At the r²SCAN level, Tiᵢ in Al₇BN₈ [Cm] (ordered phase of the alloy) (remark: the guest may have taken a host atom's site) shows a nearest-neighbour distance dNN of Ti (neighbour: N), charge +2 of 1.95 angstrom and a nearest-neighbour distance dNN of Ti (neighbour: N), charge +1 of 2.06 angstrom.